{"formula": "TiZrN", "sg": "Cmmm, orthorhombic", "case": "(0 1 0) slab, 15.4-Å-thick slab", "xc": "LDA", "DOS within ~0.2 eV of E_F [states/eV per atom]": 0.822}
{"formula": "palladium diselenide (PdSe2)", "sg": "Pa-3, cubic", "case": "(1 1 0) slab, 9.0-Å-thick slab", "xc": "r²SCAN", "DOS within ~0.2 eV of E_F [states/eV per atom]": 0.520}
{"formula": "CaCd3", "case": "(111) film, about 13 Å thick, with Bi for the outermost Ca", "xc": "WC", "remark": "doubtful", "DOS within ~0.2 eV of E_F [states/eV per atom]": 0.540}
{"formula": "bcc gold", "case": "(0 0 1) slab, 11.6-Å-thick slab", "xc": "GGA-PBE", "DOS within ~0.2 eV of E_F [states/eV per atom]": 0.289}
{"formula": "WNbSe4", "sg": "C2/m, monoclinic", "case": "2D sheet, 1 layer thick", "xc": "LDA", "DOS within ~0.2 eV of E_F [states/eV per atom]": 0.592}
{"formula": "ZnNiLaSi", "sg": "Cmmm, orthorhombic", "case": "(1 0 0) slab, 4.2-Å-thick slab", "xc": "r²SCAN", "remark": "doubtful", "DOS within ~0.2 eV of E_F [states/eV per atom]": 0.417}
{"formula": "SnAgTeSe", "sg": "R3m, rhombohedral", "case": "(11-20) slab, 4.2-Å-thick slab", "xc": "WC", "DOS within ~0.2 eV of E_F [states/eV per atom]": 0.608}
{"formula": "iron monoaluminide (FeAl)", "case": "thin (110)-oriented layer, ca. 8 Å thick", "xc": "GGA-PBE", "DOS within ~0.2 eV of E_F [states/eV per atom]": 0.944, "spin polarisation near the Fermi level [%]": -55.81, "largest local spin magnetic moment μ_spin [μB]": 2.113}